Relaxed structures from a DFT study of the C vacancy at the 90° Shockley partial in C (Fd-3m)

They can include metastable forms and reference structures, such as a clean host or a free molecule. Learned potentials proposed many of the starting structures, and made any amorphous part.

The defect in the dipole's cell (C575, charge -2), relaxed in r2SCAN:
575
Lattice="12.3639 -12.4029 0.0097 13.8274 12.4029 -0.0127 0 0 10.0687" pbc="T T T"
C 12.922 -10.569 0.022
C 14.334 -10.038 0.02
C 9.908 -8.528 0.018
C 14.276 -8.495 0.014
C 11.359 -7.995 0.016
C 15.698 -7.963 0.008
C 6.919 -6.471 0.015
C 11.338 -6.442 0.011
C 15.685 -6.439 0.005
C 8.393 -5.931 0.007
C 12.797 -5.926 0.009
C 12.819 -4.38 0.007
C 5.401 -3.851 0.006
C 14.286 -3.873 0.003
C 18.573 -3.939 0.002
C 9.897 -3.844 0.006
C 22.797 -2.387 0.013
C 9.961 -2.288 0.008
C 14.359 -2.329 0
C 20.01 -1.976 0.026
C 2.357 -1.814 0.02
C 11.48 -1.789 0.005
C 24.058 -0.279 -0.001
C 2.194 -0.247 0.038
C 11.633 -0.243 0.015
C 22.561 0.201 0.017
C 0.705 0.265 0.024
C 4.981 0.317 0.048
C 13.122 0.26 0.001
C 13.26 1.806 0.003
C 22.355 1.758 0.024
C 4.834 1.893 0.008
C 9 1.931 0.016
C 19.268 2.192 0.037
C 14.752 2.31 0
C 23.801 2.324 0.013
C 10.433 2.38 0.005
C 19.273 3.793 0.02
C 10.487 3.906 0.003
C 14.821 3.857 0.002
C 20.757 4.338 0.012
C 11.934 4.399 0.002
C 16.307 4.359 0.003
C 11.952 5.933 0.003
C 16.32 5.918 0.003
C 7.637 5.953 -0.007
C 9.076 6.449 0.007
C 13.399 6.444 0.002
C 17.79 6.438 0.005
C 9.065 7.965 0.016
C 13.378 7.987 0.002
C 17.767 8.006 0.001
C 10.487 8.486 0.003
C 14.817 8.507 0.002
C 14.752 10.054 0.004
C 11.835 10.557 0
C 8.778 0.448 0.173
C 7.275 0.459 0.842
C 6.948 1.946 1.138
C 7.662 -3.816 1.236
C 7.674 -2.234 1.204
C 9.265 -1.74 1.249
C 18.192 -0.338 1.216
C 15.31 0.237 1.234
C 8.328 2.478 1.246
C 5.482 4.461 1.229
C 10.749 -10.586 1.279
C 12.174 -10.051 1.279
C 12.107 -8.505 1.274
C 16.425 -8.469 1.261
C 9.148 -8.029 1.276
C 13.543 -7.982 1.271
C 9.129 -6.453 1.269
C 13.525 -6.44 1.268
C 17.841 -6.436 1.25
C 6.18 -5.944 1.273
C 10.602 -5.927 1.27
C 14.97 -5.925 1.264
C 19.284 -5.947 1.259
C 6.169 -4.351 1.262
C 10.618 -4.366 1.267
C 14.993 -4.391 1.261
C 19.286 -4.443 1.264
C 12.103 -3.86 1.266
C 16.444 -3.894 1.257
C 20.71 -3.923 1.293
C 16.514 -2.356 1.252
C 20.675 -2.378 1.298
C 3.128 -2.322 1.278
C 12.174 -2.313 1.265
C 17.97 -1.888 1.251
C 22.083 -1.868 1.279
C 4.589 -1.762 1.286
C 13.666 -1.808 1.258
C 21.985 -0.38 1.266
C 13.806 -0.264 1.251
C 4.437 -0.2 1.346
C 9.518 -0.189 1.31
C 24.739 0.249 1.264
C 2.892 0.292 1.308
C 10.976 0.283 1.281
C 19.931 1.646 1.337
C 11.105 1.834 1.266
C 15.459 1.78 1.251
C 2.713 1.855 1.272
C 21.544 2.212 1.281
C 12.57 2.331 1.262
C 16.99 2.265 1.252
C 4.101 2.404 1.261
C 17.038 3.826 1.258
C 21.497 3.809 1.271
C 12.638 3.874 1.26
C 8.347 3.964 1.255
C 18.535 4.328 1.274
C 9.785 4.432 1.259
C 14.105 4.379 1.259
C 9.796 5.946 1.263
C 14.125 5.926 1.26
C 18.535 5.917 1.265
C 15.586 6.44 1.26
C 11.233 6.45 1.26
C 11.215 7.98 1.261
C 15.564 7.994 1.26
C 12.641 8.501 1.26
C 17.019 8.526 1.261
C 12.58 10.043 1.259
C 13.996 10.571 1.26
C 13.852 12.141 1.261
C 19.623 0.152 1.572
C 7.372 -0.158 2.317
C 6.207 2.472 2.435
C 12.927 -10.567 2.538
C 14.337 -10.035 2.538
C 9.911 -8.526 2.534
C 14.277 -8.494 2.53
C 11.362 -7.994 2.532
C 15.701 -7.967 2.524
C 6.919 -6.469 2.531
C 11.34 -6.442 2.528
C 15.687 -6.441 2.521
C 8.392 -5.926 2.524
C 12.798 -5.925 2.526
C 17.124 -5.936 2.514
C 12.82 -4.38 2.523
C 17.138 -4.425 2.517
C 8.396 -4.341 2.513
C 18.576 -3.955 2.52
C 14.285 -3.873 2.519
C 5.432 -3.821 2.525
C 9.891 -3.837 2.526
C 18.597 -2.468 2.527
C 22.809 -2.391 2.529
C 9.945 -2.278 2.53
C 14.357 -2.331 2.515
C 5.39 -2.222 2.517
C 2.35 -1.817 2.533
C 11.473 -1.785 2.529
C 15.824 -1.835 2.508
C 7.021 -1.699 2.452
C 15.961 -0.288 2.492
C 24.077 -0.278 2.529
C 2.19 -0.246 2.543
C 11.626 -0.242 2.543
C 17.431 0.176 2.461
C 22.575 0.204 2.497
C 0.713 0.265 2.53
C 13.124 0.261 2.525
C 17.673 1.728 2.53
C 13.261 1.806 2.519
C 22.361 1.764 2.521
C 4.81 1.942 2.526
C 8.968 1.881 2.515
C 14.754 2.31 2.513
C 23.806 2.326 2.523
C 10.418 2.357 2.521
C 10.478 3.896 2.518
C 14.822 3.857 2.515
C 6.203 3.968 2.47
C 20.759 4.343 2.53
C 11.93 4.393 2.518
C 16.309 4.36 2.516
C 7.633 4.459 2.505
C 11.95 5.929 2.517
C 16.322 5.922 2.517
C 7.638 5.961 2.513
C 13.398 6.441 2.518
C 17.797 6.446 2.52
C 9.078 6.452 2.521
C 9.069 7.965 2.53
C 13.377 7.984 2.517
C 17.777 8.024 2.517
C 10.492 8.484 2.522
C 14.816 8.505 2.518
C 14.75 10.052 2.518
C 11.845 10.556 2.519
C 19.969 -1.923 2.63
C 8.825 0.319 2.552
C 19.268 2.217 2.574
C 19.269 3.806 2.551
C 5.031 0.445 2.7
C 19.661 -0.436 2.957
C 6.522 0.454 3.376
C 18.133 -0.445 3.629
C 6.851 1.934 3.67
C 5.485 4.457 3.749
C 10.751 -10.588 3.797
C 12.176 -10.052 3.797
C 12.108 -8.506 3.792
C 16.424 -8.464 3.788
C 9.16 -8.01 3.793
C 13.543 -7.983 3.789
C 9.136 -6.445 3.785
C 13.524 -6.441 3.785
C 17.844 -6.437 3.77
C 6.178 -5.943 3.788
C 10.605 -5.923 3.786
C 14.968 -5.928 3.781
C 19.285 -5.945 3.781
C 6.169 -4.353 3.782
C 10.621 -4.366 3.783
C 14.989 -4.397 3.779
C 19.291 -4.442 3.787
C 12.105 -3.86 3.781
C 16.435 -3.903 3.774
C 20.724 -3.948 3.807
C 7.657 -3.817 3.771
C 16.49 -2.379 3.772
C 20.713 -2.443 3.836
C 3.119 -2.331 3.785
C 12.177 -2.314 3.781
C 7.666 -2.231 3.752
C 17.921 -1.928 3.761
C 22.092 -1.887 3.785
C 4.557 -1.763 3.782
C 13.666 -1.807 3.775
C 9.226 -1.74 3.808
C 13.805 -0.261 3.775
C 21.97 -0.312 3.764
C 4.288 -0.192 3.843
C 15.292 0.24 3.759
C 24.763 0.247 3.781
C 2.843 0.286 3.812
C 10.927 0.29 3.815
C 11.095 1.834 3.785
C 15.446 1.786 3.773
C 2.709 1.859 3.79
C 12.567 2.329 3.777
C 16.967 2.281 3.769
C 21.594 2.29 3.801
C 4.101 2.419 3.788
C 8.293 2.397 3.756
C 17.029 3.837 3.776
C 21.528 3.845 3.788
C 8.33 3.926 3.763
C 12.637 3.873 3.776
C 18.527 4.344 3.79
C 9.776 4.413 3.774
C 14.105 4.378 3.775
C 9.792 5.935 3.777
C 14.125 5.925 3.776
C 18.531 5.923 3.782
C 11.233 6.44 3.776
C 15.585 6.438 3.776
C 11.219 7.967 3.775
C 15.562 7.991 3.775
C 12.646 8.495 3.776
C 17.015 8.522 3.775
C 12.588 10.037 3.776
C 14.004 10.569 3.778
C 13.872 12.141 3.78
C 9.372 -0.194 3.856
C 20.138 1.722 3.859
C 20.514 0.177 3.996
C 6.429 -0.178 4.832
C 14.278 -8.493 5.049
C 15.701 -7.961 5.043
C 6.919 -6.467 5.05
C 11.339 -6.441 5.046
C 15.688 -6.435 5.039
C 8.393 -5.929 5.041
C 12.798 -5.925 5.044
C 17.129 -5.928 5.031
C 8.4 -4.351 5.03
C 12.818 -4.38 5.041
C 17.146 -4.409 5.034
C 5.401 -3.85 5.04
C 14.284 -3.873 5.037
C 18.592 -3.925 5.043
C 9.896 -3.843 5.04
C 18.628 -2.397 5.049
C 22.822 -2.416 5.04
C 5.342 -2.294 5.031
C 9.96 -2.288 5.042
C 14.354 -2.329 5.034
C 11.478 -1.789 5.039
C 15.823 -1.834 5.024
C 6.797 -1.725 4.964
C 15.985 -0.289 4.996
C 24.093 -0.287 5.034
C 11.631 -0.243 5.048
C 17.525 0.187 4.951
C 22.643 0.188 5.008
C 13.118 0.261 5.033
C 17.691 1.735 5.004
C 13.257 1.807 5.036
C 4.835 1.892 5.042
C 9 1.931 5.05
C 14.747 2.312 5.031
C 10.433 2.379 5.038
C 6.209 2.451 4.967
C 19.266 3.811 5.049
C 10.487 3.905 5.035
C 14.818 3.858 5.034
C 6.199 3.957 4.998
C 20.757 4.346 5.044
C 7.632 4.446 5.019
C 11.934 4.398 5.035
C 16.304 4.362 5.035
C 7.638 5.949 5.026
C 11.954 5.93 5.036
C 16.318 5.92 5.036
C 9.079 6.44 5.038
C 13.4 6.442 5.035
C 17.789 6.441 5.039
C 9.073 7.95 5.049
C 13.38 7.984 5.036
C 17.767 8.007 5.035
C 10.499 8.468 5.033
C 14.819 8.505 5.036
C 14.755 10.052 5.039
C 11.853 10.544 5.034
C 12.928 -10.568 5.058
C 14.338 -10.036 5.056
C 9.911 -8.525 5.054
C 11.362 -7.993 5.051
C 20.073 -1.934 5.133
C 2.359 -1.815 5.056
C 2.2 -0.247 5.076
C 0.717 0.264 5.063
C 4.982 0.316 5.083
C 22.373 1.759 5.055
C 19.26 2.226 5.062
C 23.811 2.327 5.05
C 8.778 0.448 5.207
C 20.397 -0.453 5.428
C 7.275 0.458 5.877
C 7.674 -2.234 6.239
C 21.896 -0.445 6.15
C 18.079 -0.323 6.241
C 6.948 1.945 6.172
C 10.751 -10.589 6.316
C 12.176 -10.053 6.315
C 12.107 -8.506 6.309
C 16.425 -8.47 6.295
C 9.146 -8.031 6.31
C 13.543 -7.982 6.306
C 9.127 -6.453 6.304
C 13.524 -6.44 6.302
C 17.841 -6.439 6.284
C 19.284 -5.956 6.293
C 6.179 -5.942 6.307
C 10.601 -5.928 6.305
C 14.969 -5.925 6.298
C 19.289 -4.457 6.301
C 6.169 -4.35 6.296
C 10.617 -4.367 6.302
C 14.99 -4.391 6.295
C 20.72 -3.969 6.336
C 12.102 -3.861 6.3
C 16.441 -3.895 6.291
C 7.661 -3.816 6.27
C 16.5 -2.358 6.285
C 3.128 -2.323 6.314
C 12.171 -2.313 6.3
C 17.948 -1.884 6.287
C 22.111 -1.941 6.301
C 4.589 -1.763 6.321
C 13.66 -1.808 6.293
C 9.265 -1.74 6.284
C 13.797 -0.262 6.287
C 9.518 -0.189 6.345
C 15.29 0.24 6.269
C 24.742 0.243 6.3
C 2.894 0.292 6.345
C 10.976 0.284 6.316
C 11.104 1.834 6.301
C 15.448 1.784 6.284
C 2.714 1.855 6.307
C 21.537 2.209 6.315
C 12.569 2.331 6.298
C 16.977 2.274 6.284
C 4.101 2.403 6.295
C 8.329 2.476 6.281
C 17.032 3.833 6.292
C 21.492 3.811 6.303
C 12.638 3.874 6.295
C 8.348 3.961 6.289
C 18.529 4.337 6.307
C 9.786 4.428 6.293
C 14.105 4.379 6.294
C 5.482 4.459 6.263
C 9.799 5.937 6.297
C 14.125 5.925 6.295
C 18.532 5.921 6.299
C 11.236 6.444 6.296
C 15.586 6.44 6.295
C 11.22 7.971 6.297
C 15.564 7.994 6.296
C 12.645 8.495 6.296
C 17.019 8.526 6.296
C 12.585 10.035 6.295
C 13.999 10.567 6.297
C 13.856 12.138 6.3
C 20.713 -2.475 6.371
C 4.438 -0.2 6.381
C 19.891 1.689 6.359
C 19.521 0.144 6.454
C 7.372 -0.158 7.352
C 17.121 -5.94 7.547
C 17.134 -4.43 7.549
C 8.395 -4.342 7.548
C 18.571 -3.964 7.549
C 14.352 -2.331 7.549
C 15.814 -1.836 7.542
C 7.021 -1.699 7.487
C 15.944 -0.285 7.528
C 24.035 -0.292 7.534
C 17.4 0.182 7.495
C 22.499 0.192 7.516
C 8.968 1.88 7.55
C 6.207 2.47 7.469
C 6.203 3.966 7.504
C 7.633 4.455 7.539
C 7.638 5.953 7.548
C 12.925 -10.569 7.573
C 14.336 -10.036 7.573
C 9.904 -8.532 7.568
C 14.276 -8.495 7.565
C 11.358 -7.998 7.566
C 15.7 -7.969 7.559
C 6.917 -6.471 7.565
C 11.337 -6.444 7.563
C 15.685 -6.444 7.555
C 8.39 -5.928 7.559
C 12.796 -5.927 7.56
C 12.818 -4.381 7.557
C 14.283 -3.874 7.553
C 5.432 -3.821 7.561
C 9.891 -3.837 7.561
C 18.589 -2.48 7.552
C 22.812 -2.397 7.573
C 9.944 -2.278 7.564
C 5.39 -2.222 7.552
C 19.973 -1.952 7.647
C 2.349 -1.817 7.568
C 11.472 -1.786 7.565
C 2.188 -0.247 7.579
C 11.626 -0.242 7.579
C 0.709 0.263 7.567
C 8.825 0.319 7.587
C 13.123 0.262 7.563
C 17.659 1.735 7.562
C 13.261 1.807 7.556
C 22.339 1.751 7.553
C 4.81 1.941 7.561
C 19.246 2.229 7.606
C 14.753 2.31 7.551
C 23.797 2.317 7.554
C 10.418 2.356 7.557
C 19.26 3.805 7.582
C 10.479 3.894 7.554
C 14.821 3.858 7.552
C 20.754 4.339 7.564
C 11.931 4.392 7.554
C 16.308 4.361 7.553
C 11.951 5.928 7.555
C 16.322 5.922 7.553
C 9.082 6.437 7.557
C 13.398 6.441 7.554
C 17.797 6.445 7.556
C 9.075 7.939 7.569
C 13.377 7.983 7.555
C 17.777 8.023 7.552
C 10.493 8.474 7.561
C 14.816 8.504 7.554
C 14.749 10.051 7.554
C 11.842 10.549 7.553
C 5.031 0.444 7.735
C 19.648 -0.464 7.902
C 6.522 0.453 8.411
C 18.149 -0.455 8.62
C 6.851 1.933 8.704
C 10.737 -10.591 8.828
C 12.168 -10.056 8.829
C 12.103 -8.509 8.826
C 16.422 -8.466 8.822
C 9.154 -8.016 8.826
C 13.54 -7.985 8.823
C 9.134 -6.448 8.819
C 13.522 -6.443 8.819
C 17.841 -6.441 8.804
C 6.178 -5.946 8.823
C 10.604 -5.925 8.82
C 14.966 -5.93 8.815
C 19.282 -5.95 8.814
C 6.169 -4.355 8.816
C 10.62 -4.367 8.817
C 14.987 -4.399 8.812
C 19.285 -4.45 8.818
C 20.721 -3.959 8.832
C 12.105 -3.861 8.816
C 16.431 -3.907 8.807
C 7.657 -3.818 8.806
C 16.487 -2.381 8.8
C 3.118 -2.331 8.82
C 12.177 -2.315 8.817
C 7.666 -2.231 8.787
C 17.917 -1.935 8.781
C 22.062 -1.881 8.826
C 4.557 -1.764 8.816
C 13.668 -1.808 8.812
C 9.226 -1.741 8.843
C 13.81 -0.262 8.815
C 21.886 -0.317 8.819
C 15.302 0.239 8.802
C 20.481 0.19 8.841
C 24.721 0.246 8.807
C 2.842 0.286 8.846
C 11.096 1.834 8.821
C 15.451 1.784 8.812
C 2.708 1.858 8.824
C 12.568 2.329 8.814
C 16.972 2.277 8.811
C 21.577 2.276 8.835
C 4.1 2.418 8.822
C 8.293 2.396 8.792
C 17.031 3.833 8.815
C 21.52 3.835 8.822
C 8.33 3.926 8.799
C 12.637 3.873 8.813
C 18.528 4.336 8.829
C 9.776 4.413 8.811
C 14.105 4.378 8.812
C 5.483 4.454 8.783
C 9.791 5.933 8.816
C 14.124 5.925 8.812
C 18.532 5.919 8.818
C 11.231 6.442 8.814
C 15.585 6.438 8.812
C 11.215 7.972 8.816
C 15.562 7.991 8.811
C 12.641 8.498 8.813
C 17.015 8.521 8.81
C 12.58 10.042 8.814
C 13.997 10.57 8.813
C 13.852 12.139 8.808
C 20.689 -2.453 8.87
C 4.288 -0.193 8.878
C 9.372 -0.194 8.891
C 10.928 0.29 8.851
C 20.129 1.676 8.872
C 6.429 -0.178 9.866
C 6.796 -1.725 9.998
C 16.018 -0.296 10.036
C 17.6 0.179 9.989
C 17.719 1.723 10.044
C 6.208 2.452 10.001
C 6.198 3.958 10.033
C 17.123 -5.934 10.065
C 8.4 -4.352 10.064
C 17.138 -4.421 10.066
C 18.622 -2.417 10.065
C 5.342 -2.294 10.065
C 15.834 -1.836 10.06
C 7.631 4.449 10.055
